DFT results

crystal  symmetry  case  theory  result
wurtzite gallium nitride  #186  complex of a Ge atom occupying a Ga lattice site and a Mg atom occupying a Ga lattice site  HSE  association energy (positive if bound) for Fermi energy at the valence band edge 0.39 eV; association energy (positive if bound) for Fermi energy at mid-gap 0.52 eV; association energy (positive if bound) for Fermi energy at the conduction band edge 0.52 eV; association energy (positive if bound) for neutral pair from neutral constituents 3.58 eV
diamond cubic silicon  -  complex of an interstitial C atom and an interstitial F atom  HSE  association energy (positive if bound) for C_i^-1 + F_i^+1 → (C_i–F_i)^0 2.08 eV; association energy (positive if bound) for C_i^0 + F_i^-1 → (C_i–F_i)^-1 1.93 eV